{"compound": "Cu2CdSiSe2Te2", "space_group": "C2", "system": "-3% uniaxial strain along [001]", "method": "HSE06", "cell parameter a [Å]": 12.84, "unit cell dimension b [Å]": 6.029, "lattice constant c [Å]": 5.767, "crystal density [g cm⁻³]": 5.614, "⟨dNN⟩ [Å]": 2.441, "d_min(Te–first shell) [Å]": 2.522}
{"compound": "BiGaSO6", "space_group": "P312", "method": "DD-r²SCANH", "calculated lowest direct band-gap energy E_dir [eV]": 4.479}
{"compound": "monoclinic C6H4Br2S", "space_group": "P2_1/c, No. 14", "system": "under 1.5 GPa pressure", "method": "r²SCAN+D3(BJ)", "reciprocal of the direction-averaged inverse hole effective mass [m₀]": 1.936}
{"compound": "α-quartz GeO2", "system": "-3% axial strain in the [0001] direction", "method": "HSE06", "electron band mass [m₀]": 0.42}
{"compound": "tetragonal MnGaGe", "space_group": "P4/nmm, No. 129", "system": "+2.4% biaxial strain parallel to (001)", "method": "CHGNet 0.3.0 (machine-learned potential)", "remark": "doubtful: it relaxed to a cell whose proportions differ from the given one's by over 8%", "atomic volume [Å³/atom]": 16.0}
{"compound": "hexagonal CdAl2B6", "space_group": "P6/mmm, No. 191", "method": "PET-OMAD-S (machine-learned potential)", "formation enthalpy [eV/atom]": 0.22}
{"compound": "tetragonal MnRu4Si3", "space_group": "I4/mmm, No. 139", "method": "HSE06", "formation enthalpy [eV/atom]": -0.74}
{"compound": "C28H10F8Se4", "space_group": "P21/c", "method": "r²SCAN+D3(BJ)+SOC", "remark": "doubtful", "electron band mass [m₀]": 4.52}
{"compound": "tetragonal Co4PtGe4", "space_group": "I4/mmm, No. 139", "method": "PBEsol", "net magnetic moment μ [μB per atom]": 0.09}
{"compound": "orthorhombic SrZn2O3", "space_group": "Immm, No. 71", "method": "vdW-DF-cx", "remark": "without LO-TO splitting", "maximum zone-center phonon frequency (no LO-TO splitting) [1/cm]": 582}
{"compound": "RbTaP2O8", "space_group": "C2/m", "system": "+1% uniaxial strain along [001]", "method": "r2SCAN", "remark": "doubtful", "reciprocal of the direction-averaged inverse hole effective mass [m₀]": 3.613}
{"compound": "tetragonal CrRh5", "space_group": "P4/mmm, No. 123", "system": "+2.4% axial strain in the [100] direction", "method": "PET-OMat-S (machine-learned potential)", "atomic volume [Å³/atom]": 13.8}
{"compound": "Y3CuO6", "space_group": "P-1", "method": "r2SCAN", "electron band mass [m₀]": 2.02}
{"compound": "orthorhombic Pd2P", "space_group": "Cmc2_1, No. 36", "method": "r2SCAN", "density of states N(E) averaged over approximately EF ± 0.4 eV [states/eV per atom]": 0.336, "shear modulus (VRH average) [GPa]": 32.27, "VRH Young's modulus [GPa]": 90.30, "Poisson's ratio (Voigt–Reuss–Hill average)": 0.399, "longitudinal wave velocity of the polycrystalline aggregate [km/s]": 4.567, "polycrystalline shear wave velocity [km/s]": 1.872}
{"compound": "tetragonal ordered YTa0.5Nb0.5Sn", "space_group": "P-4m2, No. 115", "system": "strained +4.5% in shear between [110] and [001]", "method": "HSE06", "density of states N(E) averaged over approximately EF ± 0.2 eV [states/eV per atom]": 0.817, "energy difference ΔE with respect to the unstrained lattice [meV per atom]": 7.882, "stress in shear [GPa]": 2.361}
{"compound": "InGa2Al4N7", "space_group": "R3m", "method": "PBEsol", "electron band mass [m₀]": 0.26}
{"compound": "trigonal TaNbVN3", "space_group": "P3m1, No. 156", "system": "+1.5% biaxial (0001) strain at constant perpendicular cell length", "method": "r2SCAN", "density of states N(E) averaged over approximately EF ± 0.2 eV [states/eV per atom]": 0.093, "energy difference ΔE with respect to the unstrained lattice [meV per atom]": 11.09, "average in-plane stress (σxx + σyy)/2 (tensile > 0) [GPa]": 11.60}
{"compound": "Zr3PbO", "space_group": "Cmcm", "method": "SevenNet-0 (machine-learned potential)", "incompressibility [GPa]": 129}
{"compound": "orthorhombic tridymite (SiO2)", "space_group": "C222_1, No. 20", "system": "+2% axial strain in the [100] direction", "method": "non-SCC DFTB (tight binding)", "energy difference ΔE with respect to the unstrained lattice [meV per atom]": 0.780, "stress along the uniaxial loading direction (positive for tension) [GPa]": 0.900}
{"compound": "orthorhombic K2CdGe", "space_group": "Cmcm, No. 63", "method": "SevenNet-0 (machine-learned potential)", "lowest q = 0 optical phonon frequency ν_opt (minus sign if imaginary) [1/cm]": 48.82}
{"compound": "Ti2Fe2Ir2SnAl", "space_group": "P-4m2", "system": "-1% uniaxial strain along [110]", "method": "PBEsol+DMFT", "calculated electronic band gap [eV]": 0.00}
{"compound": "trigonal TaNbSi3C5", "space_group": "P3m1, No. 156", "system": "+1% axial strain in the [1-100] direction", "method": "r2SCAN", "atomic volume [Å³/atom]": 12.0}
{"compound": "TaSn2Pt2Te10", "space_group": "C2/m", "method": "SCAN+rVV10", "remark": "doubtful: it includes the strain energy of another functional's geometry", "formation enthalpy [eV/atom]": -0.23}
{"compound": "trigonal TiSn3SSe7", "space_group": "P3m1, No. 156", "method": "PBEsol+DMFT", "largest paramagnetic-state d-shell local moment at long times [μ_B]": 0.028, "largest instantaneous d-shell moment m_inst [μ_B]": 1.437}